First-principles data

According to rev-vdW-DF2//r2SCAN+rVV10, adsorbed HfCl4 on hydroxylated alpha-Al2O3(0001), 15.3 bridging OH/nm² (adsorbed without dissociation, 0.73/nm²) (remark: not checked against measurements) has an adsorption energy (negative if bound) of -2.36 eV.
According to harmonic transition-state theory on optB88-vdW//rev-vdW-DF2, c-[CCHCH(O)CHCHCH]* + O* → c-[CCCH(O)CHCHCH]* + OH* on Ir(211) (remark: the same calculation in rev-vdW-DF2 missed its lab check on barriers) has a log10 of the forward rate constant in s⁻¹ (200 °C, per site at unit coverages) of -2.3, a log10 of the forward rate constant in s⁻¹ (300 °C, per site at unit coverages) of 0.4, a log10 of the forward rate constant in s⁻¹ (400 °C, per site at unit coverages) of 2.3 and a log10 of the backward rate constant in s⁻¹ (300 °C, per site at unit coverages) of 0.0.
According to r2SCAN+rVV10, Ru(EtCp)2 adsorbed on bare Ta(110) (adsorbed without dissociation, 0.81/nm²) (remark: partly dissociated, with a bond stretched by over 18%; at best metastable, as a reacted form is lower in r2SCAN+rVV10) has a net Bader charge on the adsorbate of -2.02 e and a work function change on adsorption of -1.85 eV.
At the r2SCAN+rVV10 level, SrTiO3 (perovskite, 8 f.u. cell, 7 Zr in place of Ti) (SQS, no configurational averaging, zero stress, space group: P-1) (remark: not checked against measurements) shows a share of O in the valence band edge of 0.96, a share of Ti in the conduction band edge of 0.67, a share of Zr in the conduction band edge of 0.23 and a share of O in the conduction band edge of 0.07.
At the r2SCAN+rVV10 level, single Li atom on freestanding pristine monolayer HfS2 in the 1T phase (as adsorbed, periodic sheet model with 48 atoms) (remark: the spin state depends on the k-mesh) shows a highest filled level relative to the vacuum (on the atom's side) of -4.70 eV and a lowest empty level relative to the vacuum (on the atom's side) of -4.63 eV.
According to CCSD(T)//ωB97X-D3(BJ), the gas-phase dissociation MoH(CO) → Mo(CO) + H (remark: not checked against measurements) has a bond dissociation energy at 0 K of 2.86 eV.
According to transition-state theory on HSE06-D3(BJ)//r2SCAN+rVV10, the etch step (*O)SiF3 + MeOH(g) → *OH + SiF3(OCH3)(g) (MeOH breaking the last Si-O back bond; once the site has reacted with 2 HF) on amorphous SiO2 with 4.1 OH per nm² (at the Si that starts bonded to F at 1.56, F at 1.57, F at 1.57 and O at 1.60 Å, whose 1.60 Å bond breaks, 1.45 nm² cell) (remark: r2SCAN+rVV10 missed its lab check on barriers; one patch of a glass that a learned potential made; one site of one small amorphous model; the surface is metastable, as it has a lower form) has a log10 of the rate of crossing the barrier in s⁻¹ (from the gas at 1 Torr, per free site, 25 °C) of -7.8, a log10 of the rate of crossing the barrier in s⁻¹ (from the gas at 1 Torr, per free site, 250 °C) of -4.0, a log10 of the rate of crossing the barrier in s⁻¹ (from the gas at 1 Torr, per free site, 600 °C) of -1.8, a log10 of the rate constant of crossing the barrier in s⁻¹ (from the adsorbed state, 25 °C) of -4.9, a log10 of the rate constant of crossing the barrier in s⁻¹ (from the adsorbed state, 250 °C) of 3.0 and a log10 of the rate constant of crossing the barrier in s⁻¹ (from the adsorbed state, 600 °C) of 7.3.
At the GGA-PBEsol level, the Σ21 (4-21)[11-2] symmetric tilt grain boundary in rock-salt TaC (remark: not checked against measurements) shows a work of separation of 3.73 J/m².